{"formula": "Ce-doped tetragonal Hf₀.₅Zr₀.₅O₂ (P42/nmc) with 6.25% of the cation sites substituted", "case": "ε_xx = ε_yy = 0% referred to the polar phase's (111) plane, this phase's own lowest-energy orientation, one SQS realization, Hf₁₅Zr₁₅Ce₂O₆₄", "xc": "DFT (PBEsol)", "remark": "the same calculation in r2SCAN+rVV10 missed its lab check", "relative energy (polar Pca2_1 film = 0) [meV per formula unit]": 38.5}
{"formula": "gaseous Ru(NH2)2", "case": "name: diamidoruthenium", "xc": "ωB97M-V//ωB97X-D3(BJ)", "remark": "a ground state's spin is unsure", "electronic energy of the quintet relative to the triplet [eV]": 0.14}
{"formula": "the gas-phase dissociative electron attachment e⁻ + SbOF2 → SbF2⁻ + O", "xc": "PBE0-D3(BJ)//ωB97X-D3(BJ)", "remark": "not checked against measurements", "thermodynamic threshold energy at 0 K [eV]": 1.81}
{"formula": "gas-phase reaction [ZnHBr]2 → 2 ZnHBr", "xc": "CCSD(T)//PBE0-D3(BJ)", "remark": "not checked against measurements", "dissociation enthalpy at 298 K [kJ mol⁻¹]": 75.3}
{"formula": "thiospinel CuIr₂S₄", "case": "relaxed using the r2SCAN functional", "xc": "r2SCAN+SOC + Boltzmann transport with a constant mean free path", "remark": "not checked against measurements", "[ρ(B) − ρ(0)]/ρ(0) (orbital, B ⊥ J, mean of three axes, Bλ = 100 T nm) [%]": 0.87, "[ρ(B) − ρ(0)]/ρ(0) (orbital, B ⊥ J, mean of three axes, Bλ = 1000 T nm) [%]": 38, "longitudinal orbital magnetoresistance Δρ/ρ at Bℓ = 100 T nm, averaged over three axes [%]": 0.33, "longitudinal orbital magnetoresistance Δρ/ρ at Bℓ = 1000 T nm, averaged over three axes [%]": 14}
{"formula": "pseudomorphic V on Mg(0001)", "xc": "rev-vdW-DF2", "remark": "the same calculation in r2SCAN+rVV10 missed its lab check on wetting", "per-atom energy of deposited monolayer 1 relative to the unstrained bulk metal (negative if the film wets the substrate) [eV]": 2.02, "layer-resolved formation energy per atom, ML 2, relative to unstrained bulk metal [eV]": -0.05, "layer-resolved formation energy per atom, ML 3, relative to unstrained bulk metal [eV]": 0.73, "change in surface energy on adding the first monolayer, relative to the bulk metal [J/m^2]": 3.67, "overlayer-to-subsurface energy difference per atom, E_sub − E_surf, for the first ML capped by one substrate layer [eV]": -0.51}
{"formula": "two-atom system of uncharged Ga and Ru in free space", "case": "lowest potential curve found, separated-atom asymptote set to zero", "xc": "scalar-relativistic r2SCAN", "remark": "not checked against measurements", "V(r = 1.3 Å) [eV]": 35.68, "V(r = 1.4 Å) [eV]": 22.00, "V(r = 1.5 Å) [eV]": 12.87, "V(r = 1.6 Å) [eV]": 6.881, "V(r = 1.8 Å) [eV]": 0.711, "V(r = 2 Å) [eV]": -1.529}
{"formula": "reactant complex of the gas-phase reaction Hf(CH3O)3Cp + HOSiH2OSiH2OH → Hf(OSiH2OSiH2OH)(CH3O)2Cp + CH3OH", "case": "singlet; second reactant: a molecular model of a pair of neighbouring silanols; surface modeled: silica", "xc": "ωB97M-V//ωB97X-D3(BJ)", "remark": "not checked against measurements", "enthalpy minus the summed enthalpies of the isolated reactants, all at 298 K [kJ mol⁻¹]": -76.2}